| formula | space group | system | method | average volume per atom [Å^3/atom] |
|---|---|---|---|---|
| CaGeZn | P6_3/mmc | - | PET-MAD-S 1.6 (machine-learned potential) | 21.6 |
| MgSSeZn | P6_3mc | - | DFT-r2SCAN | 22.7 |
| RhSbSe | P2_13 | - | GAM | 21.3 |
| ZnInNO | Pmc21 | - | DFT-r2SCAN | 13.9 |
| La3Y | Pm-3m | - | PET-OMAD-S (machine-learned potential) | 33.2 |
| BiMgO3 | R-3 | +2% (10-10) biaxial strain | WC | 13.9 |
| PtSe2Te2Zr | Cm | - | SCAN+rVV10 | 25.7 |
| PtRu2 | P-62m | - | DFT-r2SCAN | 14.1 |
| germanium diphosphide | Pa-3 | - | DFT-PBEsol | 17.4 |
| PtIn | P63/mmc | - | DFT-r2SCAN | 20.3 |
| C2TaY | R-3m | - | PET-OMat-S (machine-learned potential) | 13.2 |
| HgSSeZn | Pmm2 | - | DFT-PBEsol | 23.7 |